r²SCAN with HSE06 band edges predicts that Mg on Tm's site in RbTmP4O12 in P21/c (remark: further charges may be stable; 4f levels left out) has an ε(0/-1) − E<sub>v</sub> of 2.06 eV and an E<sub>c</sub> − ε(0/-1) of 5.52 eV. r²SCAN+U+rVV10 predicts that monoclinic MnNi<sub>2</sub>Br<sub>6</sub> in C2/m has an exfoliation energy of 13.5 meV Å⁻², an E<sub>exf</sub> per atom of 54 meV per atom, an E<sub>exf</sub> (lower-energy stacking) of 13.7 meV Å⁻² and an ionisation energy I of the free-standing layer of 6.69 eV. r²SCAN+rVV10 with HSE06 band edges predicts that a missing gallium atom (v<sub>Ga</sub>) in orthorhombic Ga<sub>2</sub>BaSe<sub>4</sub> in Cccm has a number of unpaired electrons in the +2 charge state of 1, a number of unpaired electrons in the +1 charge state of 0.00, a number of unpaired electrons in the 0 charge state of 1, a number of unpaired electrons in the -1 charge state of 0.00, a number of unpaired electrons in the -2 charge state of 1 and a number of unpaired electrons in the -3 charge state of 0.00. r2SCAN gives the (001) surface of La3BiO7 in Cmcm (ending in half a plane of LaBi over 2 O) an E<sub>SS</sub> − E<sub>V</sub> (filled surface states) of 0.72 eV and a directionally averaged tensile surface stress of 0.4 N/m. r²SCAN+rVV10 predicts that the (010) surface of C14H13AgBF4N5 in P-1 (ending in H (out of HF) over F, F (out of HF) and H) has a γ<sub>surf</sub> of 0.1 J/m². r2SCAN gives the (10-11) facet of delta-TiU<sub>2</sub> (terminated by U over Ti) a γ<sub>surf</sub> of 2.0 J/m². r²SCAN with HSE06 band edges predicts that a praseodymium-for-thorium substitution (Pr<sub>Th</sub>) in hexagonal ThRb<sub>2</sub>F<sub>6</sub> in P-62m (remark: further charges may be stable) has an emission FWHM at 300 K for electron capture in charge state 0 of 0.99 eV. r2SCAN gives monoclinic Ni<sub>3</sub>Ca<sub>4</sub>C<sub>5</sub> in C2/m a mean atomic volume of 16 A^3/atom. r2SCAN predicts that a neutral missing phosphorus atom (v<sub>P</sub>) in cubic ordered Ga<sub>0.875</sub>Al<sub>0.125</sub>P in F-43m (Wyckoff position 16e at (0.88, 0.88, 0.88), P-rich limit) has an energy of formation of 4.1 eV. r²SCAN+rVV10 with HSE06 band edges predicts that molybdenum on the tellurium site (Mo<sub>Te</sub>) in orthorhombic MoZnTeO<sub>6</sub> in P2<sub>1</sub>2<sub>1</sub>2 (remark: further charges may be stable) has a number of unpaired electrons in the +2 charge state of 0.00, a number of unpaired electrons in the +1 charge state of 1, a number of unpaired electrons in the 0 charge state of 2 and a number of unpaired electrons in the -1 charge state of 3. r²SCAN+rVV10 gives the (111) facet of cubic SnRb<sub>2</sub>Cl<sub>6</sub> in Fm-3m (terminated by RbCl<sub>3</sub> over Sn) a γ<sub>surf</sub> of 0.2 J/m². r²SCAN with HSE06 band edges gives a missing silicon atom (v<sub>Si</sub>) in paracelsian-type Ga<sub>2</sub>SrSi<sub>2</sub>O<sub>8</sub> (crystallographic site 4e, x/a = 0.45, y/b = 0.7, z/c = 0.06) a number of unpaired electrons in the -4 charge state of 0.00.